## Re2C (rhenium carbide) (P6_3/mmc)
Meep, on r2SCAN+rVV10 results
wire-grid extinction ratio at 365 nm: 29.3 dB
wire-grid transmittance at 365 nm: 65 %

## SrSc4O6 (strontium scandium oxide) (Cmcm)
r2SCAN, from the optical spectrum results
plasma energy of the free electrons: 2.72 eV

## Mg2TiGeO6 (R3)
HSE06 results
theoretical band gap: 5.03 eV

## Ag2S3 (silver sulfide) (Fdd2), (010) face
r2SCAN+rVV10 results
ionization energy: 5.29 eV